Compound & Symmetry & Theory & Result \\
\hline
Li$_2$AlF$_5$ & Cmcm, no. 63 & DFT-r2SCAN & Al–F nearest-neighbor distance 1.77 Å; Li–F nearest-neighbor distance 1.87 Å \\
Mn$_3$Cr$_3$Te$_2$O$_{16}$ & P1, no. 1 & r2SCAN+U & Mn–O nearest-neighbor distance 1.86 Å; Te–O nearest-neighbor distance 1.90 Å; Cr–O nearest-neighbor distance 1.93 Å \\
Zr$_6$Ga$_3$C$_2$N & C2/m, no. 12 & DFT-r2SCAN & Zr–C nearest-neighbor distance 2.29 Å; Zr–N nearest-neighbor distance 2.29 Å; Zr–Ga nearest-neighbor distance 2.92 Å \\
Ba$_2$YTaS$_6$ & Fm$\bar{3}$m, no. 225 & r2SCAN+rVV10 & Ta–S nearest-neighbor distance 2.41 Å; Y–S nearest-neighbor distance 2.62 Å; Ba–S nearest-neighbor distance 3.56 Å \\
BaIrGa$_2$ & P6$_3$/mmc, no. 194 & DFT-r2SCAN & Ir–Ga nearest-neighbor distance 2.55 Å; Ba–Ga nearest-neighbor distance 3.43 Å \\
KReBr$_6$ & C2/c, no. 15 & r2SCAN+rVV10 & Re–Br nearest-neighbor distance 2.46 Å; K–Br nearest-neighbor distance 3.30 Å \\
Li$_3$ScP$_2$ & P$\bar{3}$m1, no. 164 & DFT-r2SCAN & Li–P nearest-neighbor distance 2.40 Å; nearest-neighbour spacing d(Li–Li) 2.51 Å; Sc–P nearest-neighbor distance 2.77 Å \\
Y$_4$Sb$_2$PTe & P2/m, no. 10 & r2SCAN+rVV10 & Y–P nearest-neighbor distance 2.90 Å; Y–Sb nearest-neighbor distance 2.99 Å; Y–Te nearest-neighbor distance 3.06 Å \\
CdNp4O12 & P-1 & DFT-r2SCAN & Np–O nearest-neighbor distance 1.89 Å; Cd–O nearest-neighbor distance 2.23 Å \\
K$_2$Np$_3$O$_8$(TeO$_3$)$_2$ & P$\bar{1}$, no. 2 & DFT-r2SCAN & Np–O nearest-neighbor distance 1.79 Å; Te–O nearest-neighbor distance 1.87 Å; K–O nearest-neighbor distance 2.77 Å \\
RhIr2Ga6 & P-3m1 & DFT-r2SCAN & Rh–Ga nearest-neighbor distance 2.53 Å; Ir–Ga nearest-neighbor distance 2.54 Å \\
Li2MnCr2Ti2(PO4)6 & P-1 & r2SCAN+U & P–O nearest-neighbor distance 1.50 Å; Ti–O nearest-neighbor distance 1.89 Å; Cr–O nearest-neighbor distance 1.92 Å; Li–O nearest-neighbor distance 2.00 Å; Mn–O nearest-neighbor distance 2.20 Å \\
Sc$_2$Cr$_4$Fe$_3$C$_3$ & C2/c, no. 15 & DFT-r2SCAN & Cr–C nearest-neighbor distance 1.92 Å; Sc–C nearest-neighbor distance 2.29 Å; nearest-neighbour spacing d(Fe–Fe) 2.53 Å \\
Mn3Ga2Cr12Se24 & I-4m2 & DFT-r2SCAN & Ga–Se nearest-neighbor distance 2.42 Å; Cr–Se nearest-neighbor distance 2.48 Å; Mn–Se nearest-neighbor distance 2.49 Å \\
KBeCrO$_3$ & P2$_1$/m, no. 11 & r2SCAN+U & Be–O nearest-neighbor distance 1.57 Å; Cr–O nearest-neighbor distance 1.95 Å; K–O nearest-neighbor distance 2.66 Å \\
LaRhIr$_2$B$_2$ & Cmmm, no. 65 & DFT-r2SCAN & Ir–B nearest-neighbor distance 2.23 Å; Rh–B nearest-neighbor distance 2.24 Å; nearest-neighbour spacing d(La–La) 3.11 Å \\
Rb$_2$HfBr$_4$Cl$_2$ & C2/m, no. 12 & r2SCAN+rVV10 & Hf–Cl nearest-neighbor distance 2.44 Å; Hf–Br nearest-neighbor distance 2.62 Å; Rb–Cl nearest-neighbor distance 3.40 Å \\
Mg2PtAu & P4/mmm & DFT-r2SCAN & Mg–Au nearest-neighbor distance 2.78 Å; Mg–Pt nearest-neighbor distance 2.78 Å \\
FrRb$_2$PtO$_4$ & Immm, no. 71 & DFT-r2SCAN & Pt–O nearest-neighbor distance 1.89 Å; Rb–O nearest-neighbor distance 2.86 Å; Fr–O nearest-neighbor distance 3.22 Å \\
Zr$_4$As$_3$P & R$\bar{3}$m, no. 166 & DFT-r2SCAN & Zr–P nearest-neighbor distance 2.62 Å; Zr–As nearest-neighbor distance 2.69 Å \\
Lu & R$\bar{3}$m, no. 166 & DFT-r2SCAN & nearest-neighbour spacing d(Lu–Lu) 3.43 Å \\
GaGe$_3$Cl$_7$ & C2/m, no. 12 & r2SCAN+rVV10 & Ge–Cl nearest-neighbor distance 2.63 Å; Ga–Cl nearest-neighbor distance 3.02 Å \\
C$_3$H$_{10}$NI & P2$_1$/m, no. 11 & r2SCAN+rVV10 & H–N nearest-neighbor distance 1.05 Å; C–H nearest-neighbor distance 1.09 Å; H–I nearest-neighbor distance 2.44 Å \\
Au$_5$In$_2$ & C2/m, no. 12 & DFT-r2SCAN & nearest-neighbour spacing d(Au–Au) 2.81 Å; Au–In nearest-neighbor distance 2.83 Å \\
K$_4$Np$_3$MoO$_{12}$ & Im$\bar{3}$m, no. 229 & DFT-r2SCAN & Mo–O nearest-neighbor distance 1.94 Å; Np–O nearest-neighbor distance 2.11 Å; K–O nearest-neighbor distance 2.98 Å \\
CsRb$_3$Cl$_4$ & Cmmm, no. 65 & r2SCAN+rVV10 & Rb–Cl nearest-neighbor distance 3.25 Å; Cs–Cl nearest-neighbor distance 3.40 Å \\
TaV$_3$Ru$_4$ & R$\bar{3}$m, no. 166 & DFT-r2SCAN & V–Ru nearest-neighbor distance 2.54 Å; Ta–Ru nearest-neighbor distance 2.60 Å \\
LaMg2PtGa & I4mm & DFT-r2SCAN & Pt–Ga nearest-neighbor distance 2.55 Å; Mg–Pt nearest-neighbor distance 2.74 Å; La–Pt nearest-neighbor distance 3.25 Å \\
BaAgNpO$_5$ & C2/c, no. 15 & DFT-r2SCAN & Np–O nearest-neighbor distance 1.89 Å; Ag–O nearest-neighbor distance 2.17 Å; Ba–O nearest-neighbor distance 2.67 Å \\
Cs$_3$LiF$_4$ & C2/m, no. 12 & DFT-r2SCAN & Li–F nearest-neighbor distance 1.87 Å; Cs–F nearest-neighbor distance 2.89 Å \\
YbNi$_4$P$_2$ & P4$_2$/mnm, no. 136 & DFT-r2SCAN & Ni–P nearest-neighbor distance 2.28 Å; Yb–P nearest-neighbor distance 2.77 Å \\
V2MnIr2CuGa2 & P-4m2 & DFT-r2SCAN & Cu–Ga nearest-neighbor distance 2.57 Å; Ir–Ga nearest-neighbor distance 2.57 Å; V–Ir nearest-neighbor distance 2.58 Å; V–Mn nearest-neighbor distance 2.58 Å \\